Simulation summary

a-HfO2-coated WS2 monolayer, mean line of the regular S atoms inside the monolayer WS2 in a stack | PBEsol on HSE06+D3(BJ) geometries (remark: one small model of the interface) | spread (standard deviation) of initial-state 2p core-level shifts among sulfur atoms 0.07 eV